DFT results

Compound & Case & Functional & Lowest unoccupied energy level of the slab relative to vacuum after the reaction step and removal of any gaseous product [eV] \\
\hline
(101) surface of α-cristobalite SiO$_2$ with a single-silanol density of 4.9 nm⁻² & etch step (*O)SiF(CH3)2 + HF(g) → *OH + SiF2(CH3)2(g) (HF breaking the last Si-O back bond), cell area 1.63 nm² & HSE06-D3(BJ)//r2SCAN+rVV10 & -1.44 \\